Simulation summary

| crystal | functional | d(ad–N), shortest, most stable site [Å] | height h at the preferred adsorption site, above the top atom of the clean surface [Å] | q_Bader at the most stable adsorption site [e] | adatom spin moment magnitude (Hirshfeld) at the preferred adsorption site [μ_B] |
|---|---|---|---|---|---|
| Y adatom on bare AlN(10-10) | r2SCAN+rVV10 | 2.19 | 1.73 | 1.31 | 0.34 |